{"formula": "tetragonal La3Ni2B2N3", "sg": "I4/mmm, no. 139", "case": "geometry optimized at the r²SCAN level", "xc": "r2SCAN+SOC", "(ρ₀λ)_a, constant mean free path [×10⁻¹⁶ Ω m²]": 11.5, "product of bulk resistivity and electron mean free path for current along c, with constant mean free path [×10⁻¹⁶ Ω m²]": 37.1, "ρλ product (constant mean free path, from the direction-averaged conductivity) [×10⁻¹⁶ Ω m²]": 14.9}
{"formula": "Ir_3 cluster on the bare buckled-dimer Si(100) surface in its p(2×2) cell", "case": "energetically lowest form found, including reactive binding to the surface", "xc": "r2SCAN+rVV10", "remark": "this method missed its lab check; an atom lies within the surface; includes the cost of raising sunken adatoms to the surface; it reacts with the surface, and a lower structure may well be missing", "E_b = [n E_adatom/slab − E_cluster/slab − (n − 1) E_slab]/n [eV]": 1.17}
{"formula": "Mg-doped monoclinic HfO2 (P21/c) with Mg on 3.12% of cation sites and charge-compensating vacancies on 1.56% of O sites", "case": "polar-phase (001) in-plane lattice, ε_∥ = +1%, this phase in its lowest-energy epitaxial orientation, single quasirandom Hf31MgO63 supercell", "xc": "DFT-PBEsol", "remark": "not checked against measurements", "shortest pseudocubic lattice parameter [Å]": 5.066, "length of the middle pseudocubic axis [Å]": 5.225, "longest edge of the pseudocubic cell [Å]": 5.273}
{"formula": "adsorbate-free Ru (0001) facet", "case": "N atom (bonded to 3 C, and to Ru of the surface; one of 2 alike) of intact adsorbed 1,3-dimethylimidazol-2-ylidene, surface concentration Γ = 0.99 nm⁻²", "xc": "RPBE ΔSCF on r2SCAN+rVV10 geometries", "remark": "its lab check passed, but had no case like this", "N 1s binding energy (referenced to the Fermi level, calibrated to one measured line) [eV]": 400.22}